Computed values

pristine a-InGaZnO₄ after substitution of S for 0.9 O/nm², reaction O(surface) + H2S(g) → S(surface) + H2O(g), 1.16 nm² cell | r2SCAN+rVV10 (remark: not checked against measurements; one patch of a glass that a learned potential made) | average ΔE of reaction over the coverage range from zero to the present coverage: -1.44 eV
low-cristobalite SiO₂(101) with 4.9 single silanol groups per square nanometre, reaction O-Ru(C5H5)* + N2H4 → O-Ru(NHNH2)* + CpH (co-reactant's ligand exchange; following O-H* + RuCp2 → O-Ru(C5H5)* + CpH; the grafted Ru is bonded to one O and one OH of the surface), 1.63 nm² cell | rev-vdW-DF2//r2SCAN+rVV10 (remark: r2SCAN+rVV10 missed its lab check on barriers; a spin crossing wasn't calculated) | forward reaction barrier from the adsorbed state: 1.16 eV | energy of the transition state above the separated reactants: -0.41 eV | reverse barrier height with respect to an intermediate: 0.64 eV | overall barrier height, largest energy difference between any state and a later, higher one, counting desorption: 4.04 eV